Computed values

compound  space group  system  functional  result
Co4NiCu  P3m1, #156  -  PBEsol  lattice constant a 2.459 Å; lattice constant c 12.09 Å; density 9.392 g/cm³; mean distance to the nearest neighbour 2.433 Å; shortest distance between two atoms 2.413 Å
SnGeBi2Se5  Cm, #8  point defect Cu(Sn), 1 out of 4  r²SCAN  lattice constant a 13.11 Å; lattice constant b 5.820 Å; lattice constant c 9.340 Å; mean distance from the doped site to its 6 nearest neighbours 2.760 Å; change in volume per atom -3.134 %